With DFT-PBEsol, we obtain for the indium gallium aluminum antimonide InGa₅Al₄Sb₁₀ (space group Pm) an enthalpy of mixing ΔH_mix from the Cm end members Ga₃Al₂Sb₅ and In₃Al₂Sb₅ of 3.586 meV/atom.
With DFT-HSE06, we obtain for the indium gallium aluminum antimonide In₃Ga₃Al₄Sb₁₀ (space group Pm) (remark: doubtful: it includes the strain energy of another functional's geometry) an enthalpy of mixing ΔH_mix from the Cm end members Ga₃Al₂Sb₅ and In₃Al₂Sb₅ of 3.925 meV/atom.